Within vdW-DF3-opt1, VRu₂Zn (P4/mmm) is found to have a D(E) averaged from about 0.4 eV below to about 0.4 eV above EF of 0.709 states/eV per atom.
ordered Ge₂.₅Si₄.₅C (Pmm2) was studied in DFT (r2SCAN), where its D(E) averaged from about 0.4 eV below to about 0.4 eV above EF equals 0.031 states/eV per atom.
The point defect Fe_Zr (site 1 of 4) in Zr₅Te₆ (P-3m1) (1 in 15) was studied in PBEsol+DMFT, where its largest persistent d-electron local moment in the paramagnet equals 2.416 Bohr magnetons and its largest instantaneous d-electron local moment equals 2.620 Bohr magnetons.
an Ir₂Co₄Pt(100) slab (Imm2) (6.5 Å film) was studied in DFT (PBEsol), where its D(E) averaged from about 0.2 eV below to about 0.2 eV above EF equals 1.361 states/eV per atom, its spin polarisation in the vicinity of the Fermi level equals -24.19 % and its largest on-site spin moment equals 1.901 Bohr magnetons.